AgSb2As in P4mm
functional: r2SCAN
Bader partial charge averaged over Ag sites: -0.10 e
Bader partial charge averaged over Sb sites: 0.30 e
Bader partial charge averaged over As sites: -0.49 e

La₃MgTi₄O₁₂ in P1
functional: r2SCAN+U
K/μ: 2.28
longitudinal wave velocity: 6.87 km/s
shear-wave speed cs: 3.62 km/s
mean sound speed: 4.04 km/s
Debye temp.: 525 K
minimum lattice thermal conductivity κ_min: 1.5 W/mK

Mg₆Sn₅Bi in Immm
functional: r2SCAN
Sn 5s orbital occupancy per atom: 1.8
mean energy of the filled tin 5s states measured from the Fermi level: -7.16 eV
Sn 5p orbital occupancy per atom: 3.3
mean energy of the filled tin 5p states measured from the Fermi level: -3.00 eV
Bi 6s orbital occupancy per atom: 1.9
mean energy of the filled bismuth 6s states measured from the Fermi level: -11.32 eV

CaV₂Ru₃ in P4/mmm
functional: r2SCAN
400–700 nm absorption cross section per volume of a sphere in water in the small-particle limit: 8.0 μm²/μm³
700–1350 nm absorption cross section per volume of a sphere in water in the small-particle limit: 3.0 μm²/μm³

ScRhCuIn in F4̄3m
functional: r2SCAN
volume per atom: 16.4 Å³/atom

La₃CoIn in Pm3̄m
functional: r2SCAN
free-carrier plasma frequency: 4.19 eV
vF,rms: 4.82 ×10⁵ m/s
bulk resistivity × electron mean free path: 14.7 ×10⁻¹⁶ Ω m²

La₂Co₂Ni₁₅ in R3̄m
functional: r2SCAN
EFG Vzz (La): 6.66 ×10²¹ V/m²
EFG asymmetry (La): 0.00
La quadrupolar coupling magnitude: 33.2 MHz
highest-frequency La NQR line: 7.11 MHz
EFG Vzz (Co): -0.24 ×10²¹ V/m²
EFG asymmetry (Co): 0.00

Rb₂Pt(H₂O₂)(CN)₄ in C2/c
functional: r2SCAN
nearest-neighbour O–H distance: 0.99 Å
nearest-neighbour C–N distance: 1.16 Å
nearest-neighbour Pt–C distance: 1.98 Å
nearest-neighbour Rb–O distance: 2.97 Å

Au₄In₂Bi₃ in C2/m
functional: r2SCAN+rVV10
Fermi-level DOS including spin-orbit effects: 0.42 per eV per atom

Ba₃Mo₂O₉ in R3̄c
functional: r2SCAN
shear modulus G: 27.0 GPa
Young's modulus: 72.6 GPa
ν: 0.34
mass per unit volume: 6.02 g/cc
bulk modulus: 75.5 GPa
A^U: 3.7

FeCo₄Ir in P4/mmm
functional: r2SCAN
calculated energy gap: 0.00 eV

MgGa2TeSe6 in C2/c
functional: r2SCAN+rVV10
density of states effective mass for electrons: 1.5 m_e
CB effective density of states at room temperature: 4.6e+19 cm^-3
energy separation to the next conduction band: 0.24 eV
hole mass: 0.87 m_e
hole density-of-states effective mass: 2.4 m_e
Nv at room temperature: 9.2e+19 cm^-3